First-principles data

crystal; case; functional; remark; result
bare W(110); "reaction C6H6N* + H2 → aniline + H* at a full inhibitor layer of aniline (bound by aniline → C6H6N* + ½ H2; 2.0 per nm²), 1.48 nm² cell, gas at 10 Pa"; transition-state theory on r²SCAN+rVV10; "this method missed its lab check on layers' densities and losses; a barrierless path may exist; the saddle covers only part of the step"; "log10 of the reverse rate constant in s⁻¹ (250 °C) 6.0; log10 of the reaction probability per collision (250 °C) -17.4"
amorphous HfO2 with 6.7 OH/nm²; "reaction O-H* + Hf(OtBu)4 → O-Hf(OtBu)3* + tBuOH (Hf(OtBu)4 = tetrakis(tert-butoxo)hafnium) at a full inhibitor layer of (dimethylamino)trimethylsilane (bound by SiMe3(NMe2) + H* → SiC3H9* + C2H7N; 2.5 per nm²), less one molecule per cell,, A = 1.19 nm², P = 10 Pa"; transition-state theory on r²SCAN+rVV10; "not checked against measurements; one patch of a glass that a learned potential made; with estimated vibrations"; "log10 of the reverse rate constant in s⁻¹ (250 °C) 11.7; log10 of the reaction probability per collision (250 °C) -13.6"
Mo (110), bare; "reaction Hf(NMe2)4 → C8H23HfN4* + H* (by C-H scission; Hf(NMe2)4 = tetrakis(dimethylamido)hafnium) at a full inhibitor layer of acetic acid (bound by AcOH → C2H3O* + O* + ½ H2; 3.9 per nm²), A = 1.54 nm², P = 10 Pa"; transition-state theory on rev-vdW-DF2//r²SCAN+rVV10; "not checked against measurements; a product has no bond to the surface, and might desorb; with estimated vibrations"; log10 of the reverse rate constant in s⁻¹ (250 °C) 8.3
bare TiN(100) surface; "reaction Ru(C6H6)(chd) → Ru(chd)* + C6H6* (Ru(C6H6)(chd) = (benzene)(1,3-cyclohexadiene)ruthenium) at a full inhibitor layer of acetylacetone (enol) (bound by Hacac → C5H7O2* + ½ H2; 3.4 per nm²), less one molecule per cell,, A = 1.78 nm², P = 10 Pa"; transition-state theory on rev-vdW-DF2//r²SCAN+rVV10; "not checked against measurements; from a constrained structure, not a true saddle; with estimated vibrations"; log10 of the reverse rate constant in s⁻¹ (250 °C) 6.2
amorphous SiO2 with 4.1 OH/nm²; "reaction [C4H9O3P]H* + HfI4 → [C4H9O3P]HfI3* + HI at a full inhibitor layer of butylphosphonic acid (bound by BuPO3H2 + OH* → PC4H10O3* + H2O; 3.4 per nm²), A = 1.45 nm², P = 10 Pa"; transition-state theory on HSE06-D3(BJ)//r²SCAN+rVV10; "not checked against measurements; a chelated product may be lower; one patch of a glass that a learned potential made; the slab has a lower form; with estimated vibrations"; "log10 of the reverse rate constant in s⁻¹ (250 °C) 10.5; Arrhenius activation energy of desorption of the gaseous product (250 °C) 0.73 eV; log10 of the rate constant of desorption of the gaseous product in s⁻¹ (250 °C) 9.2"
amorphous TiO2 with 4.1 OH/nm²; "reaction O-H* + MoCl5 → O-MoCl4* + HCl at a full inhibitor layer of bis(dimethylamino)dimethylsilane (bound by SiMe2(NMe2)2 + H* → SiC4H12N* + C2H7N; 2.0 per nm²), A = 1.46 nm², P = 10 Pa"; transition-state theory on rev-vdW-DF2//r²SCAN+rVV10; "not checked against measurements; one patch of a glass that a learned potential made; with estimated vibrations"; "log10 of the reverse rate constant in s⁻¹ (400 °C) 10.3; log10 of the reaction probability per collision (400 °C) -3.5"
Cu (111), bare; "reaction HfCp(NMe2)3 → C11H22HfN3* + H* (by C-H scission; HfCp(NMe2)3 = (cyclopentadienyl)tris(dimethylamido)hafnium), A = 0.88 nm², P = 10 Pa"; transition-state theory on r²SCAN+rVV10; this method missed its lab check on sticking probabilities; "log10 of the reverse rate constant in s⁻¹ (250 °C) 10.6; log10 of the reaction probability per collision (250 °C) -0.1"
clean C54-TiSi2(001) surface; "reaction BuPO3H2 → O2P(OH)Bu* + H* (by O-H scission; BuPO3H2 = butylphosphonic acid), A = 1.57 nm², P = 10 Pa"; transition-state theory on r²SCAN+rVV10; "this method missed its lab check on sticking probabilities; other bonds change too; the slab has a lower form"; log10 of the reverse rate constant in s⁻¹ (250 °C) 7.9
bare Ru(0001); "reaction Ru(PhEt)(Et-chd) → Ru(PhEt)* + Et-chd* (Ru(PhEt)(Et-chd) = (1-ethyl-1,4-cyclohexadiene)(ethylbenzene)ruthenium) at a full inhibitor layer of (dimethylamino)trimethylsilane (bound by SiMe3(NMe2) → SiC5H14N* + ½ H2; 1.9 per nm²), 1.57 nm² cell, gas at 10 Pa"; transition-state theory on rev-vdW-DF2//r²SCAN+rVV10; "not checked against measurements; a spectator ligand has slipped on or left its metal; from a constrained structure, not a true saddle; the inhibitors move aside, over an unknown barrier; with estimated vibrations"; log10 of the reverse rate constant in s⁻¹ (250 °C) -11.2
β-Si3N4(0001) with 6.0 OH and 6.0 NH per nm²; reaction O-H* + HfCl4 → O-HfCl3* + HCl, 1.50 nm² cell, gas at 10 Pa; transition-state theory on optB88-vdW//r²SCAN+rVV10; "r2SCAN+rVV10 missed its lab check on sticking probabilities; a lower path may exist; the slab has a lower form"; "log10 of the reverse rate constant in s⁻¹ (250 °C) 8.3; log10 of the reaction probability per collision (250 °C) -6.2"
amorphous Al2O3 with 7.2 OH/nm²; "reaction [C2H5S2]* + MoO2Cl2 → Cl* + [C2H5S2]MoO2Cl at a full inhibitor layer of 1,2-ethanedithiol (bound by ethanedithiol + OH* → C2H5S2* + H2O; 2.7 per nm²), A = 1.11 nm², P = 10 Pa"; transition-state theory on HSE06-D3(BJ)//r²SCAN+rVV10; "not checked against measurements; an unconfirmed saddle; in the adsorbed product the ligand only bridges to the surface; one patch of a glass that a learned potential made; the slab has a lower form; with estimated vibrations"; log10 of the reverse rate constant in s⁻¹ (400 °C) 6.7
hydroxylated hexagonal La2O3(0001), with 10.0 OH per nm²; reaction O-H* + HfCl4 → O-HfCl3* + HCl, 1.20 nm² cell, gas at 10 Pa; transition-state theory on rev-vdW-DF2//r²SCAN+rVV10; "this method missed its lab check on sticking probabilities; a higher saddle may lie on the way; other bonds change too; the saddle may be that of another motion; the slab has a lower form; the surface has many forms, and lower ones may exist; with estimated vibrations"; "log10 of the reverse rate constant in s⁻¹ (250 °C) 10.5; log10 of the reaction probability per collision (250 °C) 0.0"